Relaxed structures from a DFT study of interstitial H in amorphous In-Hf-Zn oxide (In:Hf:Zn = 3:1:2)

They can include metastable forms and reference structures, such as a clean host or a free molecule. Learned potentials proposed many of the starting structures, and made any amorphous part.

A periodic cell (HHf10In30O85Zn20, charge +1), relaxed in r2SCAN:
146
Lattice="12.2085 0 0 0 12.2085 0 0 0 12.2085" pbc="T T T"
Zn 5.024 8.104 0.035
O 11.511 11.144 0.123
O 10.372 1.259 0.208
O 5.514 6.243 0.184
O 7.357 1.882 0.513
O 6.73 8.991 0.515
Zn 9.012 5.497 0.615
O 0.378 8.316 0.705
O 2.742 11.06 0.85
Zn 7.473 12.177 0.795
O 3.751 1.195 0.971
Zn 3.749 3.116 1.085
O 1.198 5.668 1.107
Zn 0.504 3.834 1.16
O 5.575 3.7 1.375
O 9.42 8.833 1.464
In 2.315 9.145 1.59
O 0.51 1.153 1.722
Hf 4.699 11.778 1.846
In 11.134 9.938 1.871
O 7.974 4.577 2.01
Hf 6.003 5.608 2.067
Hf 10.651 1.125 2.222
O 10.262 6.053 2.219
O 4.485 9.543 2.174
O 6.671 11.207 2.277
O 11.359 3.285 2.387
Zn 1.679 12.069 2.38
In 0.013 6.862 2.499
Hf 6.992 2.758 2.592
O 2.474 3.296 2.624
O 7.105 7.223 2.583
Hf 6.52 9.243 2.597
O 8.909 1.975 2.74
Zn 2.508 5.286 2.743
O 4.168 6.186 2.774
O 0.826 10.381 2.763
O 10.122 11.494 2.887
O 5.626 1.223 2.956
Zn 9.797 4.321 3.048
O 1.924 7.918 3.238
In 9.157 7.539 3.255
Zn 3.662 1.899 3.421
O 3.336 12.111 3.363
O 11.187 8.411 3.579
O 6.053 4.472 3.85
O 0.823 5.319 3.769
In 0.553 2.957 3.967
In 3.842 7.792 4.048
O 8.142 9.316 3.955
O 11.185 1.4 4.292
O 5.578 8.84 4.519
In 0.749 9.405 4.634
O 7.284 2.534 4.717
In 9.486 10.679 4.795
O 9.483 4.045 4.942
O 1.607 1.353 5.017
In 9.248 1.873 4.999
Zn 4.604 3.891 5.093
In 6.194 0.833 5.224
O 4.315 1.941 5.263
O 8.432 6.706 5.297
O 2.676 10.048 5.404
Zn 7.245 8.289 5.547
In 3.097 12.112 5.506
O 8.274 0.004 5.639
In 7.494 4.687 5.61
O 11.483 10.774 5.626
Zn 12.107 0.445 5.731
In 0.961 5.672 5.819
O 0.239 3.579 5.926
O 2.845 4.455 5.937
O 3.909 7.195 6.03
O 0.832 7.826 5.958
O 5.036 11.462 6.223
O 9.185 9.212 6.459
In 4.472 9.328 6.498
Zn 10.55 3.938 6.616
O 5.527 4.762 6.598
In 1.972 2.63 6.872
O 11.301 5.727 6.877
In 9.922 7.248 6.868
O 9.933 1.948 7.017
O 6.488 1.551 7.28
O 6.394 8.766 7.296
Hf 3.827 5.731 7.43
O 0.423 0.926 7.538
O 2.982 0.798 7.555
O 7.91 4.049 7.62
Zn 11.149 10.273 7.581
O 1.779 6.211 7.876
Hf 1.228 8.302 7.879
In 8.368 0.789 7.979
O 3.2 8.854 8.119
In 8.11 9.825 8.127
O 0.9 10.383 8.111
In 5.064 0.243 8.186
O 11.352 8.32 8.167
In 5.943 3.369 8.283
O 9.688 11.232 8.492
O 0.944 3.395 8.624
O 3.83 3.884 8.553
Zn 0.09 5.234 8.612
In 11.235 2.028 8.715
O 9.022 6.728 8.677
O 6.894 11.447 8.794
Hf 1.601 12.084 8.933
O 10.614 4.029 8.992
O 4.981 6.399 8.973
Zn 6.108 7.898 9.092
In 8.608 4.841 9.44
O 3.755 11.495 9.531
O 9.241 1.422 9.822
O 5.514 1.629 9.829
Zn 10.421 7.401 9.871
O 7.623 8.907 9.934
O 11.893 0.391 9.956
O 1.285 8.206 10.032
In 3.147 9.462 10.13
In 2.334 3.443 10.151
O 6.635 4.215 10.187
O 2.102 1.312 10.502
O 11.933 6.104 10.502
O 5.082 8.988 10.466
In 4.803 5.264 10.725
O 2.662 5.495 10.73
O 10.298 9.243 10.706
In 6.428 10.58 10.696
In 10.009 11.747 10.669
O 1.659 10.85 10.757
Zn 11.217 4.293 10.924
In 4.05 0.833 11.119
In 0.064 9.594 11.138
Zn 6.165 2.743 11.439
O 4.072 3.323 11.407
O 9.367 4.163 11.42
Hf 1.435 6.745 11.538
O 8.954 6.842 11.505
Zn 8.958 2.302 11.616
O 0.497 3.219 11.568
O 8.327 11.036 11.689
In 0.348 1.021 11.849
Hf 8.605 8.725 11.862
O 3.011 8.094 12.093
H 2.336 11.114 12.136
O 5.476 11.757 12.091

A periodic cell (HHf10In30O85Zn20, charge +1), relaxed in HSE06:
146
Lattice="12.2085 0 0 0 12.2085 0 0 0 12.2085" pbc="T T T"
Zn 5.038 8.089 0.014
O 11.501 11.136 0.117
O 10.374 1.261 0.222
O 5.522 6.223 0.179
O 7.346 1.893 0.496
O 6.741 8.983 0.513
Zn 9.023 5.499 0.605
O 0.398 8.309 0.699
O 2.739 11.033 0.847
Zn 7.461 12.183 0.781
O 3.737 1.173 0.954
Zn 3.764 3.091 1.067
O 1.188 5.675 1.116
Zn 0.597 3.783 1.196
O 5.545 3.702 1.447
O 9.429 8.856 1.468
In 2.332 9.123 1.592
O 0.505 1.13 1.704
Hf 4.697 11.768 1.841
In 11.138 9.952 1.878
O 7.965 4.572 1.987
Hf 6.018 5.604 2.071
Hf 10.662 1.137 2.236
O 10.254 6.054 2.242
O 4.5 9.557 2.158
O 6.67 11.204 2.265
O 11.388 3.282 2.404
Zn 1.68 12.042 2.353
In 0.007 6.854 2.498
Hf 6.987 2.755 2.596
O 2.437 3.299 2.583
O 7.113 7.23 2.591
Hf 6.52 9.245 2.591
O 8.919 1.997 2.738
Zn 2.497 5.294 2.732
O 4.178 6.159 2.788
O 0.829 10.358 2.759
O 5.626 1.213 2.944
O 10.14 11.503 2.902
Zn 9.794 4.306 3.04
O 1.962 7.92 3.245
In 9.162 7.556 3.25
Zn 3.644 1.892 3.398
O 3.327 12.116 3.358
O 11.202 8.401 3.562
O 0.829 5.337 3.79
O 6.097 4.5 3.882
In 0.534 2.972 3.999
O 8.148 9.32 3.959
In 3.862 7.741 4.062
O 11.171 1.413 4.309
O 5.562 8.836 4.509
In 0.76 9.404 4.629
O 7.276 2.515 4.708
In 9.476 10.687 4.797
O 9.469 4.037 4.942
O 1.598 1.375 5.021
In 9.233 1.874 5.006
Zn 4.623 3.894 5.115
In 6.186 0.838 5.227
O 4.318 1.951 5.23
O 8.439 6.717 5.313
O 2.651 10.095 5.434
Zn 7.24 8.299 5.547
In 3.094 12.14 5.501
O 8.267 0.006 5.628
In 7.501 4.71 5.603
O 11.47 10.766 5.616
Zn 12.098 0.437 5.732
In 0.96 5.689 5.831
O 0.234 3.598 5.94
O 2.842 4.452 5.967
O 3.912 7.203 6.045
O 0.847 7.841 5.958
O 5.024 11.483 6.218
O 9.171 9.214 6.477
In 4.445 9.343 6.485
Zn 10.538 3.951 6.614
O 5.531 4.777 6.611
In 1.944 2.632 6.877
O 11.3 5.742 6.874
In 9.91 7.249 6.892
O 9.91 1.936 7.022
O 6.484 1.551 7.289
O 6.37 8.797 7.286
Hf 3.823 5.731 7.446
O 2.97 0.816 7.545
O 0.412 0.93 7.541
O 7.912 4.056 7.597
Zn 11.13 10.264 7.577
O 1.778 6.224 7.873
Hf 1.218 8.315 7.884
In 8.358 0.784 7.987
O 3.191 8.872 8.116
In 8.088 9.837 8.126
O 0.879 10.389 8.126
In 5.051 0.246 8.18
O 11.346 8.317 8.158
In 5.95 3.379 8.263
O 9.667 11.233 8.493
O 0.969 3.394 8.635
O 3.864 3.91 8.587
Zn 0.098 5.225 8.606
In 11.22 2.008 8.705
O 9.043 6.691 8.693
O 6.877 11.45 8.792
Hf 1.598 12.087 8.936
O 10.628 3.999 8.979
O 4.972 6.41 8.99
Zn 6.078 7.928 9.078
In 8.624 4.805 9.415
O 3.731 11.499 9.508
O 9.239 1.409 9.822
O 5.48 1.601 9.819
Zn 10.419 7.389 9.896
O 7.62 8.917 9.928
O 11.885 0.397 9.96
O 1.289 8.208 10.038
In 3.14 9.465 10.122
In 2.353 3.437 10.157
O 6.647 4.193 10.156
O 2.097 1.312 10.504
O 11.951 6.093 10.492
O 5.073 9.016 10.466
In 4.816 5.248 10.716
O 10.313 9.253 10.701
In 6.433 10.584 10.692
In 10.011 11.738 10.661
O 2.672 5.474 10.758
O 1.66 10.844 10.758
Zn 11.238 4.287 10.921
In 4.032 0.804 11.111
In 0.073 9.591 11.154
Zn 6.166 2.7 11.381
O 4.101 3.315 11.399
O 9.378 4.17 11.396
Hf 1.445 6.741 11.541
O 8.993 6.875 11.528
Zn 8.973 2.308 11.625
O 0.509 3.214 11.585
O 8.325 11.046 11.673
In 0.327 1.033 11.842
Hf 8.618 8.748 11.862
O 3.019 8.086 12.093
H 2.33 11.094 12.143
O 5.472 11.752 12.08

A periodic cell (Hf10In30O85Zn20), relaxed in r2SCAN:
145
Lattice="12.2085 0 0 0 12.2085 0 0 0 12.2085" pbc="T T T"
O 5.58 6.28 0.143
O 11.474 11.166 0.119
O 5.452 11.458 0.119
O 10.322 1.296 0.197
O 7.247 1.858 0.528
Zn 9.005 5.522 0.581
O 6.737 8.938 0.624
O 0.403 8.301 0.658
O 2.872 11.12 0.902
Zn 7.383 12.139 0.86
O 3.85 1.187 1.048
Zn 3.776 3.069 1.025
O 1.242 5.649 1.078
Zn 0.681 3.734 1.19
O 5.49 3.756 1.504
O 9.412 8.902 1.462
In 2.306 9.222 1.48
O 0.502 1.155 1.705
O 7.959 4.585 1.949
In 11.11 10.003 1.889
Hf 6.016 5.664 2.049
Hf 4.692 11.769 2.013
Hf 10.64 1.178 2.195
O 10.266 6.075 2.174
O 11.385 3.297 2.349
O 4.481 9.463 2.319
Zn 1.736 12.074 2.282
In 0.034 6.878 2.416
O 6.688 11.228 2.439
Hf 6.949 2.791 2.597
O 2.423 3.327 2.554
O 8.894 2.037 2.735
Zn 2.524 5.33 2.749
O 7.139 7.221 2.68
Hf 6.562 9.252 2.665
O 0.81 10.427 2.734
O 4.191 6.217 2.797
O 10.096 11.562 2.902
Zn 9.804 4.324 2.966
O 5.593 1.272 3.098
In 9.204 7.567 3.248
O 1.922 7.968 3.155
Zn 3.571 1.96 3.51
O 11.216 8.416 3.525
O 3.285 12.169 3.478
O 0.803 5.345 3.736
O 6.145 4.566 3.857
In 3.867 7.945 3.946
In 0.511 3.01 3.994
O 8.206 9.334 3.971
O 11.171 1.451 4.287
O 5.64 8.902 4.597
In 0.749 9.395 4.58
O 7.268 2.59 4.758
In 9.46 10.743 4.822
O 9.53 4.077 4.874
O 1.617 1.439 5.048
In 9.222 1.91 4.981
Zn 4.619 4.14 5.02
In 6.087 0.97 5.3
O 4.246 2.209 5.343
O 8.5 6.76 5.304
O 2.674 10.022 5.416
In 7.557 4.802 5.514
Zn 7.284 8.323 5.587
O 11.474 10.774 5.58
In 2.985 12.091 5.573
O 8.245 0.07 5.695
Zn 12.106 0.471 5.674
In 0.928 5.713 5.784
O 2.878 4.674 5.863
O 3.878 7.274 5.921
O 0.758 7.837 5.936
O 0.308 3.618 5.964
O 4.96 11.56 6.242
O 5.546 5.029 6.527
O 9.162 9.219 6.472
In 4.474 9.343 6.52
Zn 10.562 3.951 6.574
In 2.228 2.796 6.828
O 11.289 5.722 6.905
In 9.917 7.253 6.928
O 9.901 2.02 7.003
O 6.375 8.763 7.338
O 6.383 1.655 7.411
Hf 3.799 5.951 7.407
O 0.279 0.714 7.516
O 7.96 4.154 7.504
O 2.914 0.861 7.567
Zn 11.178 10.326 7.555
In 8.342 0.803 7.944
O 1.735 6.175 7.86
Hf 1.156 8.26 7.869
O 0.97 10.309 7.999
In 5.955 3.618 8.06
O 3.236 8.541 8.114
In 4.961 0.298 8.247
O 11.31 8.342 8.191
In 8.13 9.822 8.151
O 3.809 3.842 8.361
O 9.705 11.247 8.485
O 1.008 3.29 8.599
Zn 0.119 5.141 8.619
O 6.899 11.467 8.625
In 11.267 1.995 8.652
O 9.026 6.681 8.733
Hf 1.542 12.036 8.899
O 10.662 3.972 9.021
O 5.061 6.345 9.005
Zn 6.069 7.954 9.153
O 3.595 11.298 9.312
In 8.641 4.745 9.404
O 9.154 1.428 9.816
O 11.851 0.397 9.959
Zn 10.385 7.362 9.967
O 1.232 8.151 10.015
O 7.58 8.998 9.967
In 2.415 3.331 10.125
O 6.618 3.97 10.078
In 3.089 9.348 10.082
O 5.382 0.882 10.244
O 2.114 1.22 10.526
O 11.931 6.044 10.519
O 5.082 9.127 10.466
In 6.381 10.834 10.586
In 4.885 5.205 10.749
O 2.699 5.433 10.672
O 10.265 9.268 10.707
O 1.596 10.795 10.659
In 9.971 11.772 10.662
Zn 11.236 4.22 10.972
In 0.031 9.582 11.149
Zn 5.988 2.392 11.283
O 4.155 3.309 11.348
In 3.682 0.139 11.391
O 9.352 4.16 11.401
Hf 1.466 6.678 11.498
O 8.953 6.91 11.53
Zn 8.848 2.304 11.626
O 0.549 3.177 11.57
O 8.262 11.092 11.679
In 0.328 0.98 11.839
Hf 8.544 8.794 11.871
O 3.04 8.062 12.04
Zn 5.057 8.166 12.203

A periodic cell (HHf10In30O85Zn20, net moment 1 μB), relaxed in r2SCAN:
146
Lattice="12.2085 0 0 0 12.2085 0 0 0 12.2085" pbc="T T T"
Zn 5.186 8.115 0.009
O 10.305 1.188 0.124
O 5.753 6.214 0.055
O 5.395 11.463 0.187
O 11.998 11.217 0.361
O 7.141 1.862 0.479
Zn 9.011 5.602 0.55
O 6.834 9.035 0.591
O 0.456 8.304 0.725
Zn 7.337 12.163 0.924
Zn 3.794 3.053 1.024
O 2.838 11.086 1.01
O 3.711 1.184 1.088
O 1.274 5.622 1.127
Zn 0.758 3.662 1.196
O 5.428 3.833 1.541
O 9.497 9.027 1.504
In 2.342 9.175 1.561
O 0.522 1.281 1.728
H 4.983 7.806 1.727
O 7.941 4.601 1.867
Hf 6.037 5.739 2.048
In 11.233 10.036 1.97
Hf 4.671 11.784 2.088
Hf 10.643 1.2 2.152
O 10.249 6.12 2.175
O 11.338 3.339 2.269
Zn 1.667 12.089 2.287
In 0.019 6.879 2.41
O 4.456 9.624 2.482
O 6.679 11.263 2.506
O 8.859 2.019 2.649
Hf 6.918 2.844 2.564
O 2.393 3.379 2.577
O 7.262 7.238 2.609
Hf 6.59 9.263 2.683
Zn 2.501 5.384 2.818
Zn 9.774 4.354 2.904
O 0.892 10.419 2.902
O 10.155 11.604 2.922
O 4.223 6.158 2.985
O 5.531 1.344 3.08
O 1.977 7.922 3.245
In 9.248 7.614 3.294
O 3.242 0.017 3.506
Zn 3.506 2.013 3.547
O 11.257 8.408 3.571
O 6.228 4.613 3.835
O 0.741 5.372 3.762
In 0.492 3.07 3.942
O 8.231 9.356 3.982
In 3.907 7.981 4.074
O 11.177 1.523 4.231
O 5.739 8.799 4.537
O 7.266 2.586 4.708
In 0.75 9.347 4.687
O 9.514 4.054 4.803
In 9.459 10.744 4.848
In 9.209 1.892 4.915
O 1.634 1.471 5.048
Zn 4.603 4.391 4.959
In 6.011 1.061 5.259
O 4.214 2.434 5.339
O 8.466 6.751 5.357
Zn 12.157 0.503 5.533
In 7.567 4.799 5.512
O 2.632 10.01 5.577
O 11.471 10.813 5.552
In 2.965 12.065 5.563
O 8.275 0.099 5.697
Zn 7.23 8.307 5.663
In 0.856 5.734 5.814
O 0.355 3.616 5.937
O 2.872 4.863 5.868
O 3.906 7.386 6.038
O 0.622 7.845 6.081
O 4.98 11.636 6.098
Zn 10.59 3.881 6.458
O 5.553 5.131 6.53
O 9.136 9.148 6.526
In 2.366 2.884 6.741
O 10.018 1.995 6.949
O 11.181 5.642 6.902
In 4.281 9.379 6.871
In 9.777 7.156 7.071
O 6.309 1.651 7.392
O 7.951 3.934 7.425
O 6.303 8.821 7.408
O 0.263 0.426 7.456
O 2.93 0.891 7.545
Hf 3.72 6.067 7.527
Zn 11.288 10.866 7.542
In 8.313 0.925 7.885
O 1.593 6.061 7.924
In 5.881 3.637 7.967
Hf 0.911 8.114 8.059
In 8.115 9.911 8.128
In 4.971 0.184 8.158
O 0.78 10.145 8.222
O 3.762 3.88 8.334
O 3.098 8.101 8.273
O 9.652 11.395 8.39
O 1.04 3.161 8.523
O 11.189 7.926 8.528
O 3.581 10.783 8.51
In 11.42 1.93 8.565
Zn 0.057 5.018 8.62
O 6.907 11.52 8.675
O 8.832 6.436 8.824
Hf 1.705 11.923 8.797
O 5.159 6.296 9.045
O 10.712 3.837 9.1
Zn 6.295 7.834 9.192
In 8.633 4.424 9.347
O 9.011 1.536 9.803
O 11.85 0.328 9.947
O 6.576 3.769 10.005
Zn 10.331 7.043 10.039
O 7.704 9.018 9.963
In 2.422 3.285 10.08
In 3.177 9.141 10.081
O 5.124 0.62 10.213
O 1.181 8.169 10.197
O 2.137 1.13 10.381
O 5.168 9.07 10.478
O 11.999 5.887 10.613
O 1.98 10.792 10.613
In 6.361 10.826 10.638
In 9.878 11.885 10.561
In 4.938 5.106 10.748
O 2.747 5.402 10.688
O 10.338 9.767 10.843
Zn 11.234 4.109 11.043
Zn 5.897 2.191 11.153
In 0.162 9.723 11.193
O 4.152 3.214 11.314
O 9.335 4.163 11.431
In 3.528 0.038 11.538
O 0.619 3.111 11.557
Hf 1.485 6.613 11.554
O 9.23 7.097 11.62
Zn 8.789 2.308 11.688
O 8.203 11.215 11.683
In 0.342 0.969 11.821
Hf 8.694 8.981 11.89
O 3.123 8.015 12.093

A periodic cell (HHf10In30O85Zn20, net moment 1 μB), relaxed in HSE06:
146
Lattice="12.2085 0 0 0 12.2085 0 0 0 12.2085" pbc="T T T"
O 5.674 6.171 0.095
O 10.289 1.139 0.171
O 5.357 11.371 0.201
O 11.981 11.132 0.375
O 7.143 1.841 0.505
O 6.774 8.931 0.481
Zn 9.04 5.591 0.573
O 0.399 8.227 0.692
Zn 7.404 12.157 0.88
Zn 3.802 3.044 1.038
O 3.8 1.161 1.084
O 1.269 5.607 1.124
O 2.879 11.033 1.101
Zn 0.792 3.627 1.201
H 4.704 9.706 1.187
In 2.175 9.159 1.517
O 5.451 3.779 1.581
O 9.184 9.198 1.561
O 0.536 1.211 1.733
O 7.946 4.55 1.867
In 11.084 10.021 1.972
Hf 6.079 5.673 2.05
O 4.723 9.53 2.141
Hf 4.744 11.869 2.121
Hf 10.675 1.191 2.195
O 10.22 6.072 2.227
O 11.387 3.318 2.294
Zn 1.669 12.023 2.346
In 12.186 6.82 2.383
Hf 6.909 9.283 2.54
O 6.764 11.302 2.472
Hf 6.939 2.808 2.591
O 2.415 3.365 2.571
O 7.305 7.194 2.563
O 8.902 2.048 2.68
Zn 2.529 5.384 2.779
O 4.252 6.193 2.845
Zn 9.764 4.264 2.907
O 0.792 10.376 2.87
O 10.145 11.617 2.976
O 5.539 1.337 3.137
O 2.079 8.004 3.263
In 9.243 7.48 3.454
O 11.225 8.37 3.487
O 3.285 12.159 3.535
Zn 3.446 1.984 3.615
O 0.783 5.404 3.763
O 6.236 4.611 3.869
In 0.503 3.085 3.969
In 4.013 7.894 4.026
O 8.318 9.294 4.085
O 11.188 1.534 4.268
O 5.792 8.844 4.272
O 7.276 2.562 4.726
In 0.771 9.342 4.665
O 9.506 4.045 4.825
In 9.484 10.747 4.917
O 1.664 1.48 5.016
In 9.218 1.877 4.955
Zn 4.631 4.347 5.004
In 6.02 1.06 5.314
O 4.215 2.42 5.374
O 8.424 6.745 5.405
Zn 12.189 0.48 5.527
In 7.569 4.775 5.544
Zn 7.155 8.345 5.606
O 2.572 10.065 5.644
O 11.497 10.798 5.56
In 2.968 12.085 5.607
O 8.277 0.095 5.73
In 0.86 5.748 5.814
O 2.891 4.887 5.869
O 0.387 3.633 5.951
O 4.004 7.425 6.017
O 0.619 7.856 6.063
O 4.969 11.642 6.133
Zn 10.602 3.885 6.462
O 5.56 5.126 6.56
O 9.203 9.143 6.606
In 2.388 2.909 6.775
O 11.181 5.655 6.89
In 4.217 9.412 6.886
O 10.016 2.001 6.979
In 9.759 7.146 7.132
O 6.277 8.86 7.33
O 6.294 1.651 7.432
O 7.932 3.919 7.448
O 0.281 0.413 7.458
Hf 3.731 6.079 7.505
O 2.925 0.914 7.574
Zn 11.276 10.861 7.551
In 8.303 0.937 7.914
O 1.599 6.073 7.904
In 5.874 3.634 7.995
Hf 0.896 8.113 8.047
In 8.094 9.933 8.112
In 4.95 0.193 8.188
O 3.081 8.11 8.246
O 3.763 3.892 8.349
O 0.736 10.137 8.311
O 9.631 11.416 8.398
In 11.457 1.925 8.547
O 1.06 3.158 8.539
O 3.537 10.801 8.523
Zn 0.066 5.012 8.614
O 11.207 7.882 8.56
O 6.879 11.512 8.674
Hf 1.698 11.921 8.825
O 8.872 6.368 8.871
O 10.722 3.805 9.102
O 5.129 6.303 9.056
Zn 6.25 7.858 9.103
In 8.644 4.363 9.361
O 8.941 1.534 9.846
O 7.685 8.982 9.917
O 11.824 0.341 9.958
O 6.565 3.767 10.022
In 2.416 3.254 10.111
Zn 10.361 6.972 10.069
In 3.135 9.142 10.066
O 1.184 8.149 10.194
O 5.109 0.578 10.252
O 2.136 1.095 10.417
O 5.133 9.089 10.371
In 9.848 11.894 10.541
O 12.028 5.843 10.608
In 6.317 10.825 10.619
In 4.923 5.079 10.736
O 2.75 5.372 10.707
O 1.968 10.777 10.661
O 10.308 9.782 10.843
Zn 11.254 4.068 11.035
In 0.121 9.697 11.149
Zn 5.891 2.172 11.165
O 4.148 3.199 11.327
O 9.356 4.157 11.448
Hf 1.49 6.595 11.548
O 0.62 3.057 11.577
O 8.164 11.189 11.62
In 3.51 12.194 11.578
Zn 8.803 2.309 11.73
O 9.327 7.123 11.694
In 0.311 0.915 11.843
Hf 8.654 8.967 11.821
Zn 5.174 8.001 12.031
O 3.113 8.032 12.097

A periodic cell (HHf10In30O85Zn20, charge -1), relaxed in r2SCAN:
146
Lattice="12.2085 0 0 0 12.2085 0 0 0 12.2085" pbc="T T T"
Zn 5.194 8.048 0.05
O 10.296 1.192 0.113
O 5.772 6.162 0.061
O 5.393 11.496 0.188
O 12.014 11.219 0.343
O 7.128 1.864 0.472
Zn 8.987 5.623 0.529
O 6.847 9.021 0.576
O 0.476 8.314 0.727
Zn 7.326 12.162 0.95
Zn 3.824 3.046 1.014
O 2.833 11.094 0.983
O 3.661 1.194 1.101
O 1.279 5.609 1.128
Zn 0.754 3.628 1.195
O 9.556 9.033 1.48
O 5.399 3.856 1.605
In 2.391 9.185 1.575
O 0.502 1.267 1.712
O 7.954 4.59 1.802
H 5.158 7.644 1.97
In 11.278 10.045 1.96
Hf 10.632 1.199 2.141
Hf 6.024 5.788 2.083
Hf 4.675 11.767 2.106
O 10.27 6.129 2.158
O 11.321 3.331 2.261
Zn 1.687 12.106 2.268
In 0.029 6.886 2.396
O 4.411 9.728 2.545
O 6.667 11.205 2.496
O 8.847 2.001 2.647
Hf 6.925 2.88 2.58
O 2.323 3.345 2.578
O 7.36 7.205 2.616
Hf 6.502 9.178 2.652
Zn 2.441 5.335 2.824
Zn 9.764 4.374 2.879
O 0.929 10.421 2.907
O 10.166 11.596 2.908
O 5.552 1.341 3.071
O 2.019 7.887 3.223
O 4.197 5.848 3.268
In 9.286 7.645 3.274
O 3.234 0.063 3.508
Zn 3.512 2.038 3.519
O 11.288 8.421 3.57
O 6.373 4.631 3.816
O 0.692 5.377 3.775
In 0.466 3.072 3.948
In 3.959 7.835 4.01
O 8.2 9.34 3.968
O 11.172 1.511 4.223
O 5.72 8.732 4.553
O 7.272 2.578 4.723
In 0.766 9.353 4.693
O 9.531 4.046 4.783
In 9.438 10.735 4.82
In 9.209 1.884 4.91
Zn 4.585 4.496 4.871
O 1.619 1.488 5.065
In 5.982 1.087 5.243
O 4.216 2.509 5.296
O 8.493 6.756 5.391
Zn 12.156 0.487 5.518
In 7.596 4.815 5.517
O 11.454 10.811 5.543
Zn 7.25 8.308 5.649
In 2.95 12.094 5.558
O 8.286 0.092 5.699
O 2.557 10.07 5.66
In 0.842 5.74 5.826
O 0.335 3.617 5.942
O 2.832 4.879 5.918
O 3.834 7.4 6.024
O 0.605 7.852 6.088
O 4.969 11.649 6.077
Zn 10.585 3.888 6.448
O 5.535 5.153 6.494
O 9.142 9.159 6.53
In 2.376 2.902 6.728
In 4.266 9.378 6.822
O 10.018 2.001 6.95
O 11.178 5.642 6.918
In 9.782 7.164 7.09
O 0.279 0.418 7.442
O 6.296 1.657 7.38
O 7.948 3.933 7.415
O 6.289 8.835 7.394
O 2.944 0.916 7.542
Hf 3.705 6.08 7.523
Zn 11.275 10.873 7.534
In 8.306 0.936 7.877
In 5.872 3.653 7.928
O 1.582 6.084 7.957
In 4.972 0.178 8.147
Hf 0.914 8.127 8.064
In 8.104 9.925 8.118
O 3.772 3.896 8.344
O 3.102 8.117 8.275
O 0.746 10.152 8.26
O 9.642 11.413 8.385
In 11.455 1.939 8.532
O 1.058 3.175 8.516
O 11.195 7.923 8.544
O 3.573 10.79 8.494
Zn 0.057 5.026 8.633
O 6.901 11.527 8.676
O 8.855 6.408 8.834
Hf 1.722 11.918 8.787
O 5.159 6.307 9.037
O 10.726 3.823 9.102
Zn 6.265 7.868 9.194
In 8.64 4.394 9.342
O 8.952 1.55 9.809
O 11.832 0.354 9.934
O 6.577 3.761 9.973
Zn 10.338 7.029 10.049
O 7.707 9.027 9.951
In 2.435 3.287 10.078
In 3.188 9.143 10.093
O 5.118 0.62 10.2
O 1.193 8.166 10.203
O 2.134 1.131 10.366
O 5.169 9.079 10.493
O 12.008 5.885 10.628
O 1.985 10.795 10.601
In 9.861 11.908 10.551
In 4.958 5.098 10.731
O 2.76 5.397 10.7
In 6.358 10.826 10.651
O 10.337 9.795 10.828
Zn 11.238 4.106 11.047
Zn 5.919 2.18 11.123
In 0.161 9.725 11.174
O 4.17 3.205 11.304
O 9.342 4.165 11.419
In 3.531 0.058 11.541
O 0.625 3.107 11.55
Hf 1.503 6.616 11.564
O 9.232 7.114 11.614
Zn 8.774 2.322 11.703
O 8.198 11.227 11.689
In 0.341 0.966 11.807
Hf 8.698 9 11.895
O 3.135 7.995 12.11
